A neutral vacant S site in Sc4As3S (space group Cmmm) (32-atom supercell, referenced to the pure elements) was studied in PET-OMat-S (machine-learned potential), where its formation energy equals 4.24 eV. Within GGA-PBEsol, a neutral As vacancy (site 3 of 3) in GaAl5PAs5 (space group R3) (24-atom cell, from the pure elements) is found to have a formation energy of 3.84 eV. A neutral H interstitial in MgIn4Ga4 (space group I4/mmm) (27-atom supercell, referenced to the pure elements) was studied in PET-OMat-S (machine-learned potential) (remark: doubtful: it relaxed to a cell whose proportions differ from the given one's by over 8%), where its formation energy equals 0.86 eV. A neutral vacant O site (next to 1 Fe) in LiFePb2O6 (space group R3) (40-atom supercell, referenced to the pure elements) was studied in HSE06 hybrid DFT (remark: doubtful: it includes the strain energy of another functional's geometry), where its formation energy equals 0.56 eV. Within MACE-MPA-0 (machine-learned potential), a neutral Ge-on-Sn antisite in Si4Ge3Sn (space group Pmm2) (32-atom cell, from the pure elements) is found to have a formation energy of -0.27 eV. Within TM, a neutral Sc-on-Zn antisite (next to 8 Sc, 3 Si and 3 Zn) in Sc4Zn3Si (space group R-3m) (32-atom supercell, referenced to the pure elements) (remark: doubtful: it includes the strain energy of another functional's geometry) is found to have a formation energy of 1.31 eV. A neutral Ar interstitial in LiH3NI (space group P2_1) (48-atom supercell, referenced to the pure elements) was studied in rVV10, where its formation energy equals 0.78 eV. A neutral vacant Nb site in NbMo5Pt2 (space group P-4m2) (32-atom supercell, referenced to the pure elements) was studied in MACE-MPA-0 (machine-learned potential), where its formation energy equals 2.94 eV.